{"compound": "CuGeLi", "space_group": "P4/nmm, no. 129", "method": "r2SCAN meta-GGA", "heat of formation [eV atom⁻¹]": -0.14}
{"compound": "MoS2", "space_group": "R-3m", "method": "HSE06 hybrid DFT", "calculated direct band gap [eV]": 2.14}
{"compound": "Mg4Ni3O8", "space_group": "I4/mmm, no. 139", "system": "transition: Néel", "method": "r²SCAN+U fit to orders", "Curie-Weiss temperature from energy mapping [K]": -522, "magnon bandwidth from energy mapping [meV]": 120, "magnon velocity vm by energy-mapping analysis [km/s]": 43.4}
{"compound": "Ba3O9Sc4", "space_group": "I4/mmm, no. 139", "method": "r2SCAN meta-GGA", "heat of formation [eV atom⁻¹]": -3.49}